crystal  symmetry  case  functional  remark  result
In5PSb4  R3m  -1.5% biaxial strain in the (0001) plane  BLYP  -  average DOS within approximately ±0.2 eV of the Fermi level 0.063 states/eV per atom; strain energy per atom 3.984 meV per atom; direction-averaged in-plane stress σip (positive for tension) -1.157 GPa
ordered Hf1.5Zr0.5NS  P3m1, no. 156  -  DFT-LDA  -  average DOS within approximately ±0.2 eV of the Fermi level 0.395 states/eV per atom
La2CdCu  Amm2  -  DFT-LDA  -  average DOS within approximately ±0.2 eV of the Fermi level 1.054 states/eV per atom; average electron speed at the Fermi level 2.636 10⁵ m/s
Ag2CuAl4  P4/mmm  -  DFT (PBEsol)  -  average DOS within approximately ±0.2 eV of the Fermi level 0.285 states/eV per atom
MnRuRhGe  F-43m, no. 216  -  WC  -  average DOS within approximately ±0.2 eV of the Fermi level 0.596 states/eV per atom; average electron speed at the Fermi level 2.318 10⁵ m/s; near-EF spin polarization 94.43 %; largest local spin magnetic moment μ_spin 3.322 μB
CaLa2Cd3  P4/mmm, no. 123  in the CaLa2Zn3 lattice  DFT-LDA  -  average DOS within approximately ±0.2 eV of the Fermi level 0.878 states/eV per atom
MgZrCu4  F-43m, no. 216  -  DFT-LDA  -  average DOS within approximately ±0.2 eV of the Fermi level 0.449 states/eV per atom
Sn3Se4Te2  P-3m1, no. 164  -1.6% [11-20] uniaxial strain  r2SCAN+D3(BJ)  -  average DOS within approximately ±0.2 eV of the Fermi level 0.168 states/eV per atom; strain energy per atom 1.509 meV per atom; uniaxial tensile stress (negative in compression) -1.091 GPa
AgSn2  Fm-3m  +0.8% biaxial strain in the (111) plane  HSE06 hybrid DFT  doubtful  average DOS within approximately ±0.2 eV of the Fermi level 0.487 states/eV per atom; average electron speed at the Fermi level 11.21 10⁵ m/s
HfZrMoRh  F-43m, no. 216  -  AM05  -  average DOS within approximately ±0.2 eV of the Fermi level 0.887 states/eV per atom; average electron speed at the Fermi level 3.656 10⁵ m/s
Ru2Pt  C2/c, no. 15  -  DFT-LDA  -  average DOS within approximately ±0.2 eV of the Fermi level 1.054 states/eV per atom
CdPdAu6  I4/mmm, no. 139  -  DFT-LDA  doubtful  average DOS within approximately ±0.2 eV of the Fermi level 0.286 states/eV per atom